First-principles data

DFT (r2SCAN) run on wurtzite AlN in P6₃mc, hexagonal, complex of a hafnium atom occupying an aluminum lattice site and an oxygen atom occupying a nitrogen lattice site, defect charge -2, C1 point symmetry finished: shortest O–Al bond length at the defect (72-site supercell, single k-point) = 1.782 Å, net μ_spin = 0 μB